Simulation summary

1. Ga2Al4Se3S3, sheet: PET-OMat-S (machine-learned potential) (remark: doubtful: the cell and its end members may not have kept one structure) mixing energy relative to isostructural Al2SeS and Ga2SeS sheets -14.09 meV/atom